According to ωB97M-V/SMD//B3LYP-D4 with no outer waters, [Pt(CH<sub>2</sub>N<sub>5</sub>)<sub>2</sub>(H<sub>2</sub>O)<sub>2</sub>] (solvent: water) (square planar, singlet, ligand bound by 2 ring N; ligand, in any protonation state: 5-aminotetrazolate) has an IAO partial charge of Pt of 0.85 e, a mean intrinsic atomic orbital charge per 5-aminotetrazolate ligand of -0.58 e, an average IAO charge per water ligand of 0.15 e and a net atomic charge of the most positive H from IAO population analysis of 0.448 e.